Calculated properties

1. C$_4$H$_8$N$_3$O$_4$As (P1, No. 1), P = 2 GPa: PET-MAD-S 1.6+D3(BJ) (machine-learned potential) V/N 8.7 Å^3/atom
2. S$_3$SeSn$_2$TaTe$_2$ (Cm, No. 8): r2SCAN+rVV10 (remark: doubtful: it includes the strain energy of another functional's geometry) formation energy from the elements -0.52 eV/atom